Task: estimate the r2SCAN+U+rVV10 result for Cs2MnBr5 [P4/mmm].
Answer: nearest-neighbour Mn–Br distance 2.50 Å and nearest-neighbour Cs–Br distance 3.69 Å

Task: estimate the r2SCAN result for Fe4Co [I4/mmm].
Answer: nearest-neighbour Fe–Co distance 2.45 Å and nearest-neighbour spacing d(Fe–Fe) 2.46 Å

Task: estimate the r2SCAN result for Al2CrS4 [Imma].
Answer: nearest-neighbour Al–S distance 2.28 Å and nearest-neighbour Cr–S distance 2.42 Å

Q: What does r2SCAN give for Nb2RuSi2 [P4/mbm]?
A: The nearest-neighbour Ru–Si distance is 2.36 Å and the nearest-neighbour Nb–Si distance is 2.68 Å.

Task: estimate the r2SCAN result for Ta5Mn [P4/mmm].
Answer: nearest-neighbour Ta–Mn distance 2.70 Å and nearest-neighbour spacing d(Ta–Ta) 2.83 Å

Task: estimate the r2SCAN+rVV10 result for Ni5SnTe2 [I4/mmm].
Answer: nearest-neighbour Ni–Te distance 2.48 Å, nearest-neighbour spacing d(Ni–Ni) 2.59 Å and nearest-neighbour Ni–Sn distance 2.59 Å

Q: What does r2SCAN+rVV10 give for cubic cesium hexabromostannate(IV)?
A: The nearest-neighbour Sn–Br distance is 2.62 Å and the nearest-neighbour Cs–Br distance is 3.81 Å.

Q: What does r2SCAN give for V6CrRh [Cmmm]?
A: The nearest-neighbour V–Cr distance is 2.50 Å, the nearest-neighbour spacing d(V–V) is 2.54 Å and the nearest-neighbour V–Rh distance is 2.58 Å.